Simulation summary

compound; symmetry; case; functional; remark; result
the reaction Ti(N(CH3)2)2Cl2* + H* → Ti(N(CH3)2)Cl2* + HN(CH3)2* on Al-terminated Al3Ti(110) precovered with 17.1 H per nm²; -; 1.4 nm² cell; r²SCAN+rVV10//rev-vdW-DF2; "the same calculation in rev-vdW-DF2 missed its lab check on clean surfaces' barriers; the surface itself rearranges; the layer rearranges into a higher form than its reference, and a lower one may exist; the search may have missed a lower arrangement of the layer"; energy of the transition state less that on the clean surface, both relative to the gas 1.00 eV
hexagonal Ti2AlN; P6_3/mmc, hexagonal; Os_i defect; r²SCAN; -; "magnetic moment of Os 0 μB; relaxation volume 12.2 Å³; shortest Os-Al distance 2.30 Å; shortest Os-Ti distance 2.58 Å"
Ga/H/Si(100)-(2×1) (single Ga adatom, one H per dimer atom); -; -; transition-state theory on r²SCAN+rVV10; "this method missed its lab check on barriers; only a scale, as the barrier is under 3 kT"; "rate per path of hopping in the easiest direction (250 °C) 1.1e+11 s⁻¹; rate per path of hopping in the easiest direction (400 °C) 2.1e+11 s⁻¹"
monoclinic zirconia; P2_1/c, monoclinic; In_Zr defect, charge +1, spin 1, about C1 symmetry, nucleus: In with 6 O at 2.08 to 2.34 Å, part of the defect, 2.21 Å from the atom with the most spin; PBEsol on HSE06 geometries; a lower, rearranged state exists; "quadrupole coupling eQVzz/h of ¹¹⁵In 128 MHz; net spin on the atom (in its Voronoi cell) -0.001 electrons"
ordered Hf0.5Zr0.5O2; Pc, monoclinic; N_O–Al_Zr center, polar orthorhombic phase, Hf and Zr in alternate (001) planes, charge +1, spin 1/2, on the O site with 1 Hf and 2 Zr at a mean 2.11 Å, about C1 symmetry, nucleus: Zr with 7 O at 2.09 to 2.31 Å, 3.13 Å from the atom with the most spin; r²SCAN on HSE06 geometries; -; "quadrupole coupling eQVzz/h of ⁹¹Zr 22.9 MHz; net spin on the atom (in its Voronoi cell) 0.009 electrons"
beta-silicon nitride; P6_3/m, hexagonal; C_Si defect, total spin moment of 1 μB in the -1 charge state and 0 μB in the -2 charge state; r²SCAN; "one charge is never the lowest (negative U); such energies were too low in their lab check"; "vertical photoionization energy (electron release from charge -2) 3.32 eV; vertical emission energy if radiative (hole capture at charge -2) 1.67 eV"
the reaction AlH(CH3)2(g) → 1/4 Al4C3(s) + H2(g) + 5/4 CH4(g); -; -; optB88-vdW//rev-vdW-DF2; this method missed its lab check, putting depositions too far uphill; "electronic reaction energy -1.33 eV; reaction free energy with each gas at 1 bar (200 °C) -1.72 eV; reaction free energy with each gas at 1 bar (300 °C) -1.79 eV; reaction free energy with each gas at 1 bar (400 °C) -1.85 eV"
bilayer of GaSe-type GaInS2 (S-Ga-In-S from the bottom) sliding from AbbA BaaB to AbbA CbbC stacking; -; atomic planes listed from the bottom, A/B/C for anions and a/b/c for cations; HSE06-D3(BJ) on r²SCAN+rVV10 geometries; not checked against measurements; "change in the electrostatic potential step (vacuum above minus below) -1.2 mV; switchable 2D polarization (half the magnitude of the change in the vertical dipole per area) 0.005 pC/m"
decomposition of CH3CH2I* to C2H5* + I* over Rh(111) in the presence of coadsorbed cyclopentadienyl (Cp) at 1.9 nm⁻²; -; slab cell with a surface area of 1.57 nm²; RPBE//rev-vdW-DF2; the reactant is unbound in this method, so this means little; activation barrier from the adsorbed reactant 0.53 eV
hexagonal niobium disilicide; P6_222, hexagonal; solute Li atoms, Δμi ≤ 0 and vacancy E_f ≥ 0 as the only bounds on the rich limits, no limits from other compounds; RPBE on r²SCAN geometries; the same calculation in r2SCAN missed its lab check; "equilibrium activation energy of diffusion by Si vacancies, from its most stable site (Nb-rich) 2.19 eV; equilibrium activation energy of diffusion by Si vacancies, from its most stable site (Si-rich) 3.27 eV"
amorphous-phase TeO2; -; reaction Te-O + H2O → Te-OH + H-O of one molecule with one Te-O bond, product of attack on a representative 2.02 Å Te–O bond, attacked Te initially coordinated by 4 O, leaving O by 2 Te at 119° to that bond; r²SCAN+rVV10; "a learned potential made the glass; the attacked bond doesn't fully break"; "distance from the attacked Te to the leaving O 2.25 Å; distance from the attacked Te to the molecule's O 1.94 Å; distance from the molecule's O to the transferred H 3.20 Å; distance from the leaving O to the transferred H 1.00 Å"
Hf-on-In substitutional defect near the amorphous HfO2/amorphous In2O3 heterointerface; -; 6.6 Å into the amorphous In2O3 from interface 1, at a site bonded to 6 O, Fermi level at the VBM of amorphous In2O3, against hcp Hf and tetragonal In; HISS; "one site in one model; a hybrid's energy for a metal is a doubtful reference; not checked against measurements"; formation energy (charge +1) -8.77 eV
all-amorphous Al2O3-on-InGaZnO4 stack; -; model's only O atom bonded to two Al and two Ga in the amorphous Al2O3 in a stack; PBEsol on HSE06 geometries; "atoms' shifts narrowly missed their lab check; one small model of the interface"; initial-state O 1s binding-energy shift (relative to the mean line inside the amorphous Al2O3) 1.20 eV
Ge(100)-(2×1), with one Cl on each dimer atom; -; "etch step (*Ge)2GeCl2 + H2O(g) → (*Ge)GeCl2(OH) + *GeH (H2O breaking the Ge-Ge back bond; once the site has reacted with 1 Cl2), 1.28 nm² cell"; HSE06-D3(BJ)//r²SCAN+rVV10 with a ωB97M-V cluster correction; "r2SCAN+rVV10 missed its lab check on barriers; a higher saddle may lie on the way; includes the strain of a crowded layer; the saddle covers only a later part of the step; the saddle covers only part of the step"; reverse barrier 0.89 eV
hexagonal tantalum nitride; P-6m2, hexagonal; La_Ta defect; r²SCAN; a structure wasn't relaxed in its final electronic state; "Bader charge of La 1.31 e; magnetic moment of La 0.22 μB; relaxation volume 11.6 Å³; shortest La-N distance 2.39 Å; shortest La-Ta distance 2.92 Å"
amorphous HfO2 on monolayer WSe2; -; "O dangling bond (backed by one Hf) (charge +1; 0.3 Å into the amorphous HfO2 from the interface; nearest its centre are O at 0.0 Å, Se at 1.7 Å and Hf at 2.1 Å) in a stack"; PBEsol on HSE06+D3(BJ) geometries; "atoms' shifts narrowly missed their lab check; one small model of the interface; includes a wider rearrangement of the stack; atoms move off their sites"; "initial-state Se 3d binding-energy shift caused by the defect (one atom 3.4 Å from the defect's centre) 0.27 eV; initial-state Se 3d binding-energy shift caused by the defect (one atom 3.5 Å from the defect's centre) 0.27 eV; initial-state Se 3d binding-energy shift caused by the defect (one atom 3.7 Å from the defect's centre) 0.28 eV; initial-state W 4f binding-energy shift caused by the defect (one atom 3.7 Å from the defect's centre) 0.28 eV; initial-state O 1s binding-energy shift caused by the defect (one atom 3.7 Å from the defect's centre) 0.01 eV; initial-state W 4f binding-energy shift caused by the defect (one atom 3.9 Å from the defect's centre) 0.34 eV"